ωB97X-D3(BJ) predicts that the gas-phase silylation MoH2Cp2 + Si2Cl6 → MoH(SiCl3)Cp2 + SiHCl3 has a length of the newly formed Mo–Si bond in the first product of 2.45 angstrom, a Mo–Si Mayer bond order in the first product (new bond) of 0.93, a q_Mo (Hirshfeld, product 1) of 0.32 e, a new Si–H bond length in the second product of 1.47 angstrom, a Mayer bond order of the new Si-H bond in the second product of 0.94 and a partial atomic charge of silicon in the second product (Hirshfeld method) of 0.35 e.